Calculated properties

crystal	symmetry	case	theory	remark	result
a-Si2N2O with coverages of 1.7 nm⁻² for NH2, 3.4 nm⁻² for OH and 3.4 nm⁻² for NH	-	etch step (*NH)2(*O)Si(OH) + HF(g) + NH3(g) → (*NH)2SiF(OH) + *OH + NH3(g) (HF breaking the Si-O back bond, with NH3 as the proton's relay), Si site, starting coordination 2 O (1.62, 1.66 Å) + 2 N (1.70, 1.73 Å), rupture of the 1.66 Å bond, lateral cell area 1.18 nm²	r2SCAN+rVV10	one patch of a glass that a learned potential made; one site of one small amorphous model; the surface is metastable, as it has a lower form	highest occupied level of the slab (before the step, relative to vacuum) -5.58 eV; lowest unoccupied level of the slab (before the step, relative to vacuum) -1.15 eV
one additional Cl atom incorporated in an amorphous Al60Ti40 matrix	-	in one cell, at the highest saddle of the easiest endless path, with nearby atoms Ti 2.26, Al 2.29, Ti 2.33, Ti 2.34 Å away, without zero-point energy	RPBE on rescaled r2SCAN geometries	not checked against measurements; a most stable site has a host atom moved to another place, and a lower one may have been missed; for H in metallic glasses such barriers are mostly above the measured ones; a learned potential made the glass	activation energy of diffusion 1.76 eV
amorphous Al2O3 with fluorine, reconstructed	-	one impact of a neutral 35 eV Ar atom, normal incidence (polar angle 0°), impact parameter 0.1 Å to the highest atom (F), 0.07 Å to F 1.3 Å above the top and 0.98 Å to Al at the top, slab temperature 0 K, depths below the host's topmost atom, negative above	r2SCAN molecular dynamics	one trajectory, not a mean; a learned potential made the glass	kinetic energy of the slab (at 51.5 fs) 21.27 eV; kinetic energy of the slab (at 75.9 fs) 13.30 eV; kinetic energy of the slab (at 149.3 fs) 10.68 eV; kinetic energy of the slab (at 175.1 fs) 11.97 eV; kinetic energy of the slab (at 199.8 fs) 11.69 eV; kinetic energy of the slab (at 251.7 fs) 12.25 eV
C	Fd-3m, cubic	substitutional Li atom, charge state 0, total spin 3/2, approximate point group C3v	DD-PBE0 on HSE06 geometries	-	net spin on all the C atoms 2.69 electrons; net spin on all the Li atoms 0.31 electrons
the gas-phase ligand exchange Ir(acac)(cod) + SiH3N(CH3)2 → Ir(N(CH3)2)(cod) + SiH3OC(CH3)(CHC(CH3)(O))	-	acac: acetylacetonate, cod: 1,5-cyclooctadiene	PW6B95-D3(BJ)//ωB97X-D3(BJ)	not checked against measurements	reaction enthalpy at 298 K 162.9 kJ/mol
gaseous BMe2(NEt2)	-	name: (diethylamino)dimethylborane	G0W0@ωB97X-D3(BJ)//ωB97X-D3(BJ)	-	binding energy of occupied level 7 (counted from the highest, with levels of like energy grouped) 13.3 eV; binding energy of occupied level 8 (counted from the highest, with levels of like energy grouped) 13.9 eV; binding energy of occupied level 9 (counted from the highest, with levels of like energy grouped) 14.3 eV; binding energy of occupied level 10 (counted from the highest, with levels of like energy grouped) 14.3 eV; binding energy of occupied level 11 (counted from the highest, with levels of like energy grouped) 15.1 eV; binding energy of occupied level 12 (counted from the highest, with levels of like energy grouped) 16.1 eV
the reaction Al(N(CH3)2)2F* → Al(N(CH3)2)2* + F* on Al/Ru-terminated RuAl(110)	-	-	harmonic transition-state theory on r2SCAN+rVV10//rev-vdW-DF2	the same calculation in rev-vdW-DF2 missed its lab check on barriers; the slab's lower magnetic state isn't used	log10 of the forward rate constant in s⁻¹ (200 °C) -1.3; log10 of the forward rate constant in s⁻¹ (300 °C) 1.5; log10 of the forward rate constant in s⁻¹ (400 °C) 3.5; log10 of the backward rate constant in s⁻¹ (300 °C, per site at unit coverages) 11.1; log10 of the reaction probability per collision from the gas (300 °C) 0.0
Ni3Si	Pm-3m, cubic	dissolved Pt, rich limits from the elemental reference phases or the onset of spontaneous vacancy formation, neglecting secondary compound phases	optB86b-vdW on r2SCAN geometries	not checked against measurements	equilibrium activation energy of diffusion as an interstitial, from its most stable site (Ni-rich) 4.49 eV; equilibrium activation energy of diffusion as an interstitial, from its most stable site (Si-rich) 5.09 eV
(100) face of bare copper	-	ordered monolayer of the thiol C6HF5S (R-SH → RS* + ½ H2, R = pentafluorophenyl), molecular coverage 3.94 nm⁻², 2 per periodic cell	r2SCAN+rVV10 on rev-vdW-DF2 geometries	this kind of calculation missed its lab check; without the metal adatoms that real thiolates bind; such changes were mostly too negative	change in work function on coating 0.30 eV
PtAl2	Fm-3m, cubic	free-standing 0.83 nm thick (110) film, 4-layer slab at 300 K, current in the [1-10] direction	RPBE on rescaled r2SCAN geometries	not checked against measurements	ballistic conductance per width (Fermi level shifted by -0.2 eV) 6.55 G₀/nm; ballistic conductance per width (Fermi level shifted by -0.1 eV) 7.33 G₀/nm; ballistic conductance per width (Fermi level shifted by +0.1 eV) 7.17 G₀/nm; ballistic conductance per width (Fermi level shifted by +0.2 eV) 8.06 G₀/nm
amorphous SiO2 with a free OH coverage of 1.4 per nm²	-	ligand transfer O* + POCl3 → O-POCl2* + Cl*, which hands Cl to a top Si atom (originally bonded to 4 O), lateral cell area of 1.45 nm²	transition-state theory on r2SCAN+rVV10	not checked against measurements; a lower path may exist; one patch of a glass that a learned potential made; the site is in a strained three-membered ring; the surface is metastable, as it has a lower form	log10 of the rate of crossing the barrier in s⁻¹ (from the gas at 1 Torr, per free site, 150 °C) -17.7; log10 of the rate of crossing the barrier in s⁻¹ (from the gas at 1 Torr, per free site, 250 °C) -14.3; log10 of the rate of crossing the barrier in s⁻¹ (from the gas at 1 Torr, per free site, 350 °C) -11.9; log10 of the rate constant of crossing the barrier in s⁻¹ (from the adsorbed state, 150 °C) -14.7; log10 of the rate constant of crossing the barrier in s⁻¹ (from the adsorbed state, 250 °C) -9.6; log10 of the rate constant of crossing the barrier in s⁻¹ (from the adsorbed state, 350 °C) -6.1
rutile TiO2	-	substitutional Tc on the Ti site, charge 0, spin 3/2, about D2h symmetry, nucleus: Ti with 6 O at 1.92 to 1.99 Å, 3.57 Å from the atom with the most spin, mean of 4 alike	PBEsol on HSE06 geometries	-	net spin on the atom (in its Voronoi cell) 0.030 electrons
reaction HI* → H* + I* on Ru(0001) precovered with 1.9 (MeCp) per nm²	-	simulation cell of 1.59 nm² in the surface plane	optB88-vdW//rev-vdW-DF2	the same calculation in rev-vdW-DF2 missed its lab check on clean surfaces' barriers; any barrier to entering the layer is left out	energy of the transition state relative to the gas-phase reactant -0.55 eV
RuOF4 + GeH3 → RuOF3 + GeH3F (abstraction, gas phase)	-	-	ωB97X-D3(BJ)	-	Hirshfeld charge on the Ru in the first product 0.94 e; Ge-F distance (new bond in the second product) 1.75 Å; Ge-F Mayer bond order (new bond in the second product) 0.92; Hirshfeld charge on the Ge in the second product 0.41 e
Ga-Zn-O in the amorphous phase (Ga:Zn at. ratio 2:1)	-	O atom (bonded to 2 Ga and 1 Zn; 3.95 Å from the defect) at interstitial H (charge -1; as H on metal; nearest metals Ga at 1.5 Å, Zn at 2.2 Å, Ga at 2.7 Å, Ga at 3.2 Å and Zn at 3.7 Å)	HSE06 on r2SCAN geometries	such values missed their lab check; a learned potential made the glass; usually not the lowest form at this charge	quadrupole coupling C_Q of ¹⁷O -5.23 MHz
substitutional Mn on the Al sublattice at the Σ7 (321)/[-111] STGB in CsCl-type NiAl	-	replacing Al at the most compressed boundary site, coverage of one solute atom per 0.92 nm²	r²SCAN	not checked against measurements	segregation energy from a substitutional site in bulk NiAl (negative if bound) 0.12 eV
amorphous In-Zn oxide (In:Zn = 1:1)	-	O atom (neighbours Zn at 1.93 Å (which has 3 O), In at 2.19 Å (6 O), In at 2.20 Å (6 O), In at 2.32 Å (5 O); 2.56 Å from the defect) at an O vacancy (charge +2; the missing O was bonded to 2 In and 2 Zn; nearest metals Zn at 2.4 Å, In at 2.5 Å, Zn at 2.7 Å, In at 2.8 Å and Zn at 2.9 Å)	HSE06 ΔSCF on r2SCAN geometries	not checked against measurements; a learned potential made the glass; without the cell's charged background, about 0.2 eV higher per unit of positive charge	core-level O 1s binding-energy shift (relative to its element's mean in the defect-free film) 0.45 eV
wurtzite AlN	-	complex of substitutional Hf on the Al site and an Al monovacancy, charge -1, spin 1/2, about C1 symmetry, nucleus: Al with 4 N at 1.87 to 1.90 Å, 1.87 Å from the atom with the most spin	HSE	the isotropic part lacks core polarization	principal ²⁷Al hyperfine value (smallest in size) -27.2 MHz; principal ²⁷Al hyperfine value (middle in size) -30.2 MHz; principal ²⁷Al hyperfine value (largest in size) -30.8 MHz
SrTiO3(001) (tetragonal, SrO-terminated), bare before adsorption of 7.4 HF per nm²	-	lateral cell area of 1.21 nm²	r2SCAN+rVV10	a rebuilt layer, which a real surface needn't reach	mean Bader charge before the modification (lifted surface O bonded to 2 H of the added atoms) -1.39 e; mean Bader charge after the modification (lifted surface O bonded to 2 H of the added atoms) -1.27 e; mean length of the intact back bonds to Sr before the modification (lifted surface O bonded to 2 H of the added atoms) 2.758 Å; mean length of the intact back bonds to Sr after the modification (lifted surface O bonded to 2 H of the added atoms) 2.701 Å
monolayer H-MoTe2 on a polar monolayer of α-In2Se3	-	2×2 on √3×√3 cells, rotated by 30°, the polar layer strained to fit, as the polar layer's dipole switches from away from H-MoTe2 to toward it	rev-vdW-DF2	not checked against measurements; rough, as the gap is nearly or fully closed	change in the electrostatic potential step (vacuum above minus below) 1.871 V
amorphous mixed oxide of indium, gallium and zinc in the atomic proportions 2:1:2	-	Ga atom (bonded to 4 O at 1.82 to 1.88 Å) (the lower in coupling of 2 such), melt-quench model no. 5, without defects	r²SCAN	such values missed their lab check; a learned potential made the glass	quadrupole coupling C_Q of ⁷¹Ga 15.8 MHz; field-gradient asymmetry η 0.60
amorphous mixed oxide of indium, gallium and zinc in the atomic proportions 1:3:2	-	O atom (bonded to 3 Ga and 1 Zn; 2.70 Å from the defect) at an O vacancy with one H 3.6 Å away (charge -1; as H on metal; the missing O was bonded to 1 Ga and 3 Zn; the metals nearest to the vacant site are Zn at 1.2 Å, Ga at 1.6 Å, Zn at 2.4 Å, Ga at 3.0 Å and Ga at 3.5 Å)	HSE06 on r2SCAN geometries	such values missed their lab check; a learned potential made the glass; metals trap two of the electrons, and in HSE06 such forms are almost never as stable as charge +1	quadrupole coupling C_Q of ¹⁷O 3.03 MHz
Al2O3 on cation-terminated In0.5Ga0.5As(001)	-	O vacancy (charge 0; 1.7 Å into the amorphous Al2O3 from the interface; nearest its centre are O at 1.6 Å, Al at 1.7 Å and Al at 1.9 Å) in a stack	PBEsol on HSE06 geometries	atoms' shifts narrowly missed their lab check; one small model of the interface; the alloy is an ordered stand-in; includes a wider rearrangement of the stack; its carriers may lie in a trap of the stack's own	initial-state O 1s binding-energy shift caused by the defect (one atom 1.6 Å from the defect's centre) 1.98 eV; initial-state Al 2p binding-energy shift caused by the defect (one atom 1.7 Å from the defect's centre) 0.86 eV; initial-state Al 2p binding-energy shift caused by the defect (one atom 1.9 Å from the defect's centre) 0.85 eV; initial-state O 1s binding-energy shift caused by the defect (one atom 2.3 Å from the defect's centre, the 3rd highest in value of 3 sorts there) -0.91 eV; initial-state O 1s binding-energy shift caused by the defect (one atom 2.3 Å from the defect's centre, the 2nd highest in value of 3 sorts there) 0.11 eV; initial-state O 1s binding-energy shift caused by the defect (one atom 2.3 Å from the defect's centre, the highest in value of 3 sorts there) 1.41 eV
InAlP2	P-4m2, tetragonal	substitutional Pb on the In site	r2SCAN with HSE06 band edges	this method missed its lab check on levels	zero phonon line (hole capture at charge 0) 1.43 eV; relaxation energy (hole capture at charge 0) 0.21 eV; mean phonon energy (hole capture at charge 0) 37 meV; lower bound on the Huang Rhys factor (hole capture at charge 0) 5.6; classical barrier to nonradiative capture (hole capture at charge 0) 1.79 eV; emission width at 300 K (hole capture at charge 0) 0.26 eV